Calculated properties

Calculations on Al(MeCp)(CH3) adsorbed on Al-terminated D023-ZrAl3(110) with optB88-vdW//rev-vdW-DF2 (remark: the same calculation in rev-vdW-DF2 missed its lab check; some starts fell apart, so it may be short-lived) yield a formation energy with Al(s), CH4(g) and H2(g) as reference states of 5.54 eV.